Computed values

GeIn2Te4, neutral In vacancy in a sheet, 28-atom host supercell, chemical potentials taken from the elemental phases / PET-OMAD-S (machine-learned potential) / energy of formation 2.24 eV
SnGeSi4N8 in Pm, neutral N vacancy (site 6 of 8), 28-atom host supercell, chemical potentials taken from the elemental phases / r2SCAN (remark: doubtful: it includes the strain energy of another functional's geometry) / energy of formation 5.74 eV
Zn3MgS4 in P3m1, neutral S vacancy (site 1 of 4), 32-atom host supercell, chemical potentials taken from the elemental phases / PBE / energy of formation 3.71 eV
MoWSSe3 in P3m1, neutral Se vacancy (site 2 of 3), 24-atom host supercell, chemical potentials taken from the elemental phases / PBE (remark: doubtful: it includes the strain energy of another functional's geometry) / energy of formation 2.45 eV